| crystal | symmetry | case | method | remark | smallest-magnitude principal value of the ⁶⁹Ga hyperfine tensor [MHz] | ⁶⁹Ga A-tensor eigenvalue of intermediate magnitude [MHz] | largest-magnitude principal value of the ⁶⁹Ga hyperfine tensor [MHz] |
|---|---|---|---|---|---|---|---|
| β-Ga2O3 | - | point defect Mn_Ga, charge 0, spin 2, on the Ga site with 6 O at a mean 2.00 Å, about C1 symmetry, nucleus: Ga with 4 O at 1.83 to 1.87 Å, 3.28 Å from the atom with the most spin, mean of 2 alike | HSE06 | the isotropic part lacks core polarization | 5.83 | 5.89 | 7.99 |
| InGaZnO4 | P2/m | Ga on Zn's site next to N on O's site, Ga and Zn ordered in rows, charge +1, spin 1/2, on the O site with 2 Ga and 2 Zn at a mean 2.03 Å, about Cs symmetry, nucleus: Ga with 4 O at 1.87 to 2.17 Å and 1 N at 1.96 Å, 1.96 Å from the atom with the most spin, mean of 2 alike | HSE06 | the isotropic part lacks core polarization | -104 | -105 | -109 |
| wurtzite GaN | P63mc | P on N's site, charge +1, spin 1/2, about C1 symmetry, nucleus: Ga with 3 N at 1.90 to 1.92 Å and 1 P at 2.29 Å, 2.29 Å from the atom with the most spin | HSE06 | the isotropic part lacks core polarization | -70.2 | -158 | -159 |
| zinc-blende GaAs | - | Vac_As-H_i complex, charge -1, spin 1/2, about C1 symmetry, nucleus: Ga with 4 As at 2.45 to 2.46 Å, 4.14 Å from the atom with the most spin | HSE06 | this charge is never the stable one; the isotropic part lacks core polarization | 108 | 110 | 130 |